DFT results

- amorphous Ta2O5 with 4.7 OH per nm², surface Ta atom (bonded to 5 O, and to Br of the adsorbate; 1.9 Å below the adsorbate-free surface's top heavy atom) beside reacted HBr (split into Br (on Ta) and H (on O)), coverage 0.79 per nm²: r2SCAN+rVV10 (remark: one small patch, and a learned potential made the glass; the surface is metastable, as it has a lower form; other products may be lower) shortest bond length Ta-O 1.90 Å, longest bond length Ta-O 2.09 Å, bond length Ta-Br (to the adsorbate) 2.70 Å